First-principles data

Q: What does HSE06 give for a near-interface V_O at the 4H-SiC(1-100)/SiO2 interface (d = 1.3 Å from interface 1 into a-SiO2, local coordination 2 × Si) (remark: one site in one model; one charge is only metastable; its rebonding leaves an atom further out short of a bond; not converged with the cell's size; this method missed its lab check)?
A: The defect level (+2/0) above EV of 4H-SiC is -0.22 eV, the ε(+2/0) relative to the conduction band minimum of 4H-SiC, measured downward is 3.36 eV, the +2/0 trap level above the valence band edge of amorphous SiO2 is 1.96 eV and the Ec − E(+2/0), amorphous SiO2 is 5.51 eV.